| compound | symmetry | case | functional | result | measured |
|---|---|---|---|---|---|
| Sc2O3 | R-3c | - | r2SCAN | electronic contribution to the dielectric constant from r2SCAN 4.39 | Sc2O3 (Ia-3): electronic permittivity = 4 (from n squared) |
| Al6ZnMn2Sb6Te3 | R3 | - | r²SCAN+rVV10 | largest atom-resolved magnetic moment 4.32 μB; net magnetization 0.00 T; FM stabilisation energy against the most favourable competing order -48.4 meV per magnetic atom | - |
| MgRh2S4 | Fd-3m | - | r2SCAN | electronic contribution to the dielectric constant from r2SCAN 10.21 | - |
| Al5AgCs2Sb6 | P-4m2 | temperature: 300 | Boltzmann equation in PET-MAD, on a structure that the potential relaxed and DFT didn't | phonon mean free path at which the normalized cumulative κL reaches 0.5 (BTE with an MLFF, T = 300 K) 18.4 nm; κ_lat (a axis, 300 K, MLIP-BTE) 1.27 W/mK; BTE-calculated LTC along the b axis at 300 K using a machine-learning force field (MLFF) 1.27 W/mK; MLIP-based BTE lattice thermal conductivity along c at 300 K 1.38 W/mK | - |
| TaAg3Te4 | P-43m | temperature: 600, bands: hse06, carriers: holes, doping: 19 | AMSET without the carriers' screening of phonons (r²SCAN's bands fitted to HSE06's, with spin-orbit coupling) | AMSET-calculated hole mobility μh at 600 K 69 cm² V⁻¹ s⁻¹; second-best-axis μp at 600 K computed with AMSET 69 cm² V⁻¹ s⁻¹; relative contribution of polar optical phonons to hole scattering in the pure crystal at 600 K 86 %; inverse hole lifetime due to polar phonons in the impurity-free crystal at 600 K 37.4 per ps; hole mobility at p = 10¹⁹ cm⁻³ and 600 K (AMSET) 45 cm² V⁻¹ s⁻¹; AMSET-predicted p-type electrical conductivity at a carrier density of 10¹⁹ cm⁻³ and T = 600 K 72 S/cm | - |
| KWO3 | Pm-3m | - | r2SCAN | mean atomic volume 12.1 Å³/atom | - |
| SrGe4O9 | P321 | - | r²SCAN with the gap of HSE06, with independent particles | film extinction coefficient at 193 nm 0.18; 193 nm refractive index (RI) of the film 2.07 | - |
| Cd5Te4S | R3m | carriers: both | HSE06 with spin-orbit coupling where it matters, over all directions | effective mass of electrons 0.14 m_e | - |
| Sc5As4Se | I4/m | spin-orbit: if heavy | phonons alone in r²SCAN, at 300 K | resistivity due to phonon scattering at 300 K, calculated with the r2SCAN functional and any correction for spin-orbit interaction 16.78 micro-ohm cm; electron MFP at 300 K (r²SCAN, incl. SOC correction if any) 16.5 nm | - |
| In4SeS3 | Cc | - | HSE06 | calculated minimum direct band gap 2.37 eV | - |
| ScHgCsSe3 | P21/m | - | HSEsol | mean atomic volume 29.6 Å³/atom | - |
| full-Heusler TiFe2Ge | - | - | r2SCAN | B0 233 GPa | - |